| compound | space group | case | method | remark | result |
|---|---|---|---|---|---|
| tetragonal BiNaO6Ti2 | P4mm, no. 99 | - | GGA-PBEsol | doubtful: it relaxed to a cell whose proportions differ from the given one's by over 8% | directionally averaged hole effective mass (harmonic mean) 1.539 m0 |
| Hf3Si3N8 | Imm2 | at 8 GPa | r²SCAN | doubtful | directionally averaged hole effective mass (harmonic mean) 2.185 m0 |
| orthorhombic BaCaO6Ti2 | Imm2, no. 44 | (001) plane strained biaxially by +1% | GGA-PBEsol | - | directionally averaged hole effective mass (harmonic mean) 1.377 m0; energy relative to the unstrained structure 2.432 meV per atom; mean in-plane stress (negative in compression) 3.401 GPa |
| Hf2N2S | P63/mmc | - | GGA-PBEsol | - | directionally averaged hole effective mass (harmonic mean) 0.423 m0; G_Hill 80.45 GPa; polycrystalline Young's modulus (Hill) 210.7 GPa; elastic stiffness c11 304.2 GPa; elastic stiffness c12 172.4 GPa |
| rhombohedral InO4ScZn | R3m, no. 160 | - | GGA-PBEsol | - | directionally averaged hole effective mass (harmonic mean) 1.915 m0 |
| alpha-GaO4P | - | - | r²SCAN | doubtful | directionally averaged hole effective mass (harmonic mean) 6.566 m0 |
| cubic NaO3Ta | Pm-3m, no. 221 | at p = 4 GPa | r²SCAN+D3(BJ)-ATM+SOC | doubtful | directionally averaged hole effective mass (harmonic mean) 1.580 m0 |
| orthorhombic GeO8SiSn2 | Immm, no. 71 | - | DFT-LDA | - | directionally averaged hole effective mass (harmonic mean) 1.380 m0 |